First-principles data

Crystal, Symmetry, System, Theory, Remark, Result
LaPdGe2Si, I4mm, -, PBEsol, -, wavenumber of the lowest-lying optical phonon at the Brillouin zone centre (negative if imaginary) 98.83 1/cm
(11-20) LiNbO2 surface, R3m, t_film = 8.7 Å, HSE06, -, electron affinity χ 2.44 eV
Fe3ScTi2, P4/mmm, -, PBEsol, -, cell volume per atom 13.0 Å^3/atom
BrClSr, P4/nmm, "neutral Br antisite on the Cl site, vs. pure elements, 24 atoms/cell", PBEsol+D3(BJ), doubtful: it includes the strain energy of another functional's geometry, E_f 0.27 eV